First-principles data

Within r2SCAN, In diffusion via vacancies in MoSi2 (molybdenum disilicide) (I4/mmm) (substitutional on the Si site, paired with V_Si) is found to have a Bader charge of In (at the transition state) of 0.26 e, a magnetic moment of In (at the transition state) of 0 μB, a relaxation volume (at the transition state) of 8.7 Å³, a shortest In-Si distance (at the transition state) of 2.64 Å and a shortest In-Mo distance (at the transition state) of 2.68 Å.
an excess In atom in non-crystalline La2Si2O7 (charge state q = +3, lowest-energy site per supercell, averaged over supercells) was studied in r2SCAN (remark: a learned potential made the glass), where its Bader charge of In equals 2.01 e and its net spin moment equals 0.0 μB.
Within r2SCAN, a nearest-neighbor Vac_O–In_Sn pair in α-tin monoxide (charge +1, atom: In with 3 O at 2.28 to 2.41 Å, part of the defect) is found to have a Bader charge of In (ground state) of 0.76 e.
C on O's site next to In on Hf's site in monoclinic HfO2 (P21/c) (charge +3, on the O site with 3 Hf at 2.04 to 2.14 Å, atom: In with 4 O at 2.03 to 2.36 Å and 1 C at 2.15 Å, part of the defect) was studied in r2SCAN, where its Bader charge of In (ground state) equals 1.66 e.
Within r2SCAN, In substituting for Zr in amorphous ZrB2 (averaged over sites) (remark: a learned potential made the glass) is found to have a Bader charge of In of 0.50 e, a Bader volume of In of 17.1 Å³, a magnetic moment of In of 0 μB and a distance from In to its nearest atom of 2.42 Å.
Within r2SCAN, an excess In atom in non-crystalline TiB2 (largest-void insertion with ionic relaxation, mean of the per-site values) (remark: a learned potential made the glass) is found to have a Bader charge of In (at the easiest hop's saddle) of 0.33 e, a Bader volume of In (at the easiest hop's saddle) of 17.6 Å³, a magnetic moment of In (at the easiest hop's saddle) of 0 μB and a distance from In to its nearest atom (at the easiest hop's saddle) of 2.22 Å.
Within r2SCAN, In diffusion via vacancies in NbC (niobium monocarbide) (Fm-3m) (substitutional on the C site, paired with V_C) is found to have a Bader charge of In (at the transition state) of -0.14 e, a magnetic moment of In (at the transition state) of 0 μB, a relaxation volume (at the transition state) of 22.5 Å³, a shortest In-C distance (at the transition state) of 2.12 Å and a shortest In-Nb distance (at the transition state) of 2.51 Å.
Within r2SCAN, Mg on In's site next to a vacancy of P in zinc-blende InP (F-43m) (charge 0) (remark: the vacancy's electrons may be shared out unevenly) is found to have a Bader charge of In (mean over 2 atoms 2.9 Å from the defect's centre) of 0.53 e, a Bader charge of P (mean over 3 atoms 3.1 Å from the defect's centre) of -1.11 e, a Bader charge of In (one atom 3.6 Å from the defect's centre) of 0.74 e, a Bader charge of P (mean over 2 atoms 4.2 Å from the defect's centre) of -0.81 e, a Bader charge of P (mean over 2 atoms 4.3 Å from the defect's centre) of -0.82 e and a Bader charge of P (one atom 4.4 Å from the defect's centre) of -0.81 e.
A surface In atom (bonded to 4 O, and to F of the adsorbate; 1.2 Å below the adsorbate-free surface's top heavy atom) beside reacted MoF6 (split into F5MoO (with O from the slab, on In) and F (on In)) on fluorinated bixbyite-type In2O3(111) with 3.4 F atoms/nm² in bridge sites (0.56 nm⁻² coverage) was studied in r2SCAN on r2SCAN+rVV10 geometries (remark: other products may be lower), where its Bader charge of In (ground state) equals 1.97 e and its Bader charge of In (with the core hole, counting its charge) equals 2.41 e.
Within r2SCAN, In on Ru's site in RuSi (Pm-3m) is found to have a Bader charge of In of 0.55 e, a magnetic moment of In of 0 μB, a relaxation volume of 11.0 Å³, a shortest In-Si distance of 2.66 Å and a shortest In-Ru distance of 2.91 Å.
A nearest-neighbor Vac_Cd–In_Cd pair in cubic cadmium telluride (charge -1, atom: In with 4 Te at 2.77 to 2.85 Å, part of the defect) was studied in r2SCAN, where its Bader charge of In (ground state) equals 0.81 e.
A surface In atom (bonded to 3 As, and to F of the adsorbate; 0.4 Å below the adsorbate-free surface's top heavy atom) beside reacted NF3 (split into F2N (on As) and F (on Ga and In)) on bare In0.5Ga0.5As(110) (coverage 0.69 per nm²) was studied in r2SCAN on r2SCAN+rVV10 geometries (remark: the alloy is an ordered stand-in; other products may be lower), where its Bader charge of In (ground state) equals 0.97 e and its Bader charge of In (with the core hole, counting its charge) equals 1.08 e.
Within r2SCAN on r2SCAN+rVV10 geometries, an In atom (bonded to 3 I, and to O of the surface) of intact adsorbed InI3 on OH-terminated α-cristobalite SiO2(101) bearing 4.9 single Si–OH groups per square nanometer (0.61 nm⁻² coverage) is found to have a Bader charge of In (ground state) of 1.25 e, a Bader charge of In (with the core hole, counting its charge) of 1.46 e and an adsorbate's gain of Bader electrons with the core hole (which overstates the charge transfer) of 0.09.